r2SCAN+D3(BJ)-ATM run on ZrTiSe4 in P2/m, Nb substituting for Zr, 1 in 4 finished: density of states within about 0.4 eV of the Fermi level = 0.364 states/eV per atom
r2SCAN+SOC run on Ag7Cu in P-1, No. 2, neutral Ag vacancy (site 4 of 4), 24-atom cell (remark: doubtful: the k-mesh, or the interpolation on it, may be too coarse) finished: density of states within about 0.4 eV of the Fermi level = 0.245 states/eV per atom
optB88-vdW run on L12 TaCo3 in Pm-3m, Sn substituting for Ta, 1 in 8 finished: density of states within about 0.4 eV of the Fermi level = 1.064 states/eV per atom
DFT (LDA) run on Au3Pt in Pmm2, No. 25, neutral C at an interstitial site, 32-atom cell finished: density of states within about 0.4 eV of the Fermi level = 0.416 states/eV per atom
DFT-PBEsol run on CrCdO6I in P312, neutral O vacancy, 27-atom cell (remark: not the ground state; doubtful: the cell isn't fully relaxed) finished: density of states within about 0.4 eV of the Fermi level = 0.250 states/eV per atom, spin polarisation near the Fermi level = 98.04 %, net spin moment of the cell = 5 μB, largest spin moment on one atom = 1.917 μB
DFT (r2SCAN) run on CuF6Pt in R-3, No. 148, Bi replacing Pt, 1 in 4 finished: density of states within about 0.4 eV of the Fermi level = 0.241 states/eV per atom, spin polarisation near the Fermi level = -84.18 %, net spin moment of the cell = 5 μB, largest spin moment on one atom = 0.887 μB
r2SCAN-L run on AgMg3Pt12 in P4/mmm, No. 123, neutral Pt vacancy (site 1 of 5), 32-atom cell finished: density of states within about 0.4 eV of the Fermi level = 0.775 states/eV per atom
DFT (r2SCAN) run on Co3Ni3Si4 in Pmm2, No. 25, Pd replacing Ni (next to 2 Co, 3 Ni and 6 Si), 1 in 12 finished: density of states within about 0.4 eV of the Fermi level = 0.537 states/eV per atom, spin polarisation near the Fermi level = -22.34 %, net spin moment of the cell = 12.09 μB, largest spin moment on one atom = 1.396 μB
r2SCAN+SOC run on MoPdTi in P4/nmm, No. 129 finished: density of states within about 0.4 eV of the Fermi level = 0.642 states/eV per atom
hybrid DFT (HSE06) run on ordered ScSe0.25S0.75 in Cmmm, No. 65, Cl replacing S (site 1 of 2), 1 in 12 finished: density of states within about 0.4 eV of the Fermi level = 0.381 states/eV per atom
DFT (r2SCAN) run on AlC2Ti3 MAX phase, Sb replacing Ti (3-fold site), 1 in 24 finished: density of states within about 0.4 eV of the Fermi level = 0.315 states/eV per atom
WC run on HfAu6In in C2/m, neutral Au vacancy (next to 8 Au, 1 Hf and 3 In), 32-atom cell finished: density of states within about 0.4 eV of the Fermi level = 0.278 states/eV per atom
DFT (r2SCAN) run on RuRhAlSi in F-43m, neutral Al-on-Si antisite, 32-atom cell finished: density of states within about 0.4 eV of the Fermi level = 0.259 states/eV per atom
r2SCAN+D3(BJ) run on ordered Hf0.2Ti0.8Se1.6Te0.4 in P-3m1, No. 164, Al replacing Ti (site 1 of 2), 1 in 12 finished: density of states within about 0.4 eV of the Fermi level = 0.324 states/eV per atom
r2SCAN+rVV10 run on ordered CoAs0.25Sb0.75 in Pmm2, No. 25, Bi replacing Sb (site 2 of 3), 1 in 12 finished: density of states within about 0.4 eV of the Fermi level = 0.650 states/eV per atom
DFT (r2SCAN) run on Al6ScTi in P4/mmm, No. 123, neutral Al antisite on the Ti site, 64-atom cell finished: density of states within about 0.4 eV of the Fermi level = 0.387 states/eV per atom